First-principles data

When [Ge(HO2)2(OH)2(H2O)](aq) (trigonal bipyramidal, singlet, ligand bound by 2 O, protonated at O ×2; ligand, in any protonation state: peroxide) is calculated with ωB97M-V/SMD//B3LYP-D4 with no outer waters, the lowest Wiberg bond order from Ge to the ligand's O is 0.60, the highest Wiberg bond order from Ge to the ligand's O is 0.66, the lowest Ge–OH WBI is 0.76, the greatest Wiberg bond index from Ge to a hydroxido ligand is 0.77 and the Wiberg index of the germanium–water bond is 0.33.